Formula; Symmetry; Case; Theory; Remark; Result
amorphous InGaZnO₄ generated with a cooling rate of 270 K/ps; -; "Zn atom (bonded to 5 O; to 6 O without the defect; 3.58 Å from the defect) at an O vacancy (charge +2; the missing O was bonded to 3 In and 1 Zn; nearest metals In at 1.8 Å, Zn at 2.2 Å, In at 2.4 Å, In at 2.6 Å and Zn at 3.3 Å)"; HSE06 on r2SCAN geometries; "such values missed their lab check; a learned potential made the glass; includes a lasting rearrangement of the glass"; quadrupole coupling C_Q of ⁶⁷Zn -17.3 MHz
reaction Si2H6* → 2 SiH3* on Si-terminated C54-TiSi2(111) precovered with 10.3 Cl per nm²; -; 1.36 nm² cell; RPBE//rev-vdW-DF2; "not checked against measurements; the surface itself rearranges; the layer rearranges into a lower form than its reference; an adsorbed state may be short-lived; it may split as it lands; the layer has a lower arrangement that the search missed; may include a further rebuilding of the surface"; reaction energy (each species adsorbed separately) 1.86 eV
scission of surface-bound Mo(CO)₆ into surface-bound Mo(CO)₅ and CO on Mo(110); -; -; RPBE//rev-vdW-DF2; this method puts whole depositions too far uphill; reaction energy (each species adsorbed separately) -0.84 eV
gas-phase reaction ZrCp2I2 → ZrCp2I + I; -; -; ωB97M-V//PBE0-D3(BJ); not checked against measurements; "bond dissociation enthalpy at 298 K 269.8 kJ/mol; Gibbs energy of reaction at 298 K and 1 bar 228 kJ/mol; Gibbs energy of reaction at 500 K and 1 bar 198 kJ/mol; Gibbs energy of reaction at 700 K and 1 bar 170 kJ/mol"
cubic Cu; Fm3̄m; Mo solute atom at the (100) surface, unreconstructed, with the step along [011], on the vicinal (9 -1 1) surface with terraces 11.4 Å wide, one Mo per 7.6 Å of step, with Mo in place of a top-layer Cu atom at the step's foot; PBEsol; converged only to about 0.04 eV; change in the work function from the clean surface's 0.11 eV
free pair of neutral zinc and antimony atoms; -; lowest electronic state found, relative to the separate atoms; scalar-relativistic PBE0; not checked against measurements; "interaction energy (1.3 Å apart) 42.98 eV; interaction energy (1.4 Å apart) 27.98 eV; interaction energy (1.5 Å apart) 18.29 eV; interaction energy (1.6 Å apart) 11.92 eV; interaction energy (1.8 Å apart) 4.847 eV; interaction energy (2 Å apart) 1.745 eV"
tetragonal (P42/nmc) ZrO2 with Si on 6.25% of the cation sites and Ce on 6.25% of the cation sites; -; stress-free, one quasi-random Zr28Si2Ce2O64 cell; r2SCAN+rVV10; the tetragonal cell is distorted, and is tetragonal only on average; "effective coordination number of O 3.0; mean bond length of O 2.085 Å"
In-Ga-Zn oxide (amorphous, 5:1:3 metal atomic ratio); -; "O atom (bonded to 3 In; to 3 In and 1 Ga without the defect; 3.00 Å from the defect) at an O vacancy holding two H (charge 0; as two H on metals; the missing O was bonded to 3 In and 1 Zn; nearest metals In at 1.9 Å, In at 2.5 Å, In at 2.5 Å, Zn at 2.6 Å and In at 3.6 Å)"; r2SCAN; "such values missed their lab check; a learned potential made the glass"; "quadrupole coupling C_Q of ¹⁷O 3.09 MHz; field-gradient asymmetry η 0.69"